{"formula": "transition state of the gas-phase reaction Mo(MeCp)(CO)2(NO) + Si(NH2)4 → Mo(NHSi(NH2)3)(CO)2(NO) + MeCpH", "case": "singlet path; second reactant: a molecular model of an amino group; surface modeled: silicon nitride; MeCpH: 1-methylcyclopentadiene", "xc": "ωB97X-V", "remark": "another of the model's groups binds in the highest saddle, which may lie too low", "distance between the Mo and C atoms of the bond being broken [angstrom]": 2.70, "Mayer bond order of the breaking Mo–C bond": 0.64, "distance between the H and N atoms of the bond being broken [angstrom]": 1.38, "Mayer bond order of the breaking H–N bond": 0.30, "interatomic distance R(Mo-N) of the incipient bond [angstrom]": 2.22, "Mo–N Mayer bond order (forming bond)": 0.46}